First-principles data

* orthorhombic AgCNS (Pnnm), Sn replacing Ag, 1 out of 8: GAM (remark: doubtful: it includes the strain energy of another functional's geometry) substitution energy 1.0 eV
* MgInAlTe4 (I-4), Ti replacing In, 1 out of 5: PBEsol substitution energy 0.3 eV
* Nb4CuSi (P4/mcc), Ag replacing Cu, 1 out of 8: LDA (remark: doubtful: it includes the strain energy of another functional's geometry) substitution energy 1.2 eV
* cubic magnesium germanide, Re replacing Mg, 1 out of 16: MACE-MPA-0 (machine-learned potential) substitution energy 2.8 eV